Within HSE06, CaLa2TiO6 (space group R-3, #148) is found to have a formation energy from the elements of -3.44 eV per atom.